cyclo-CH(CH3)CH2CH2CH2CH2 adsorption structure on Rh(100); rev-vdW-DF2; shortest bond from adsorbate H to surface Rh: 2.01 Å; longest C-C bond length within the adsorbate: 1.55 Å; C-H bond length within the adsorbate: 1.14 Å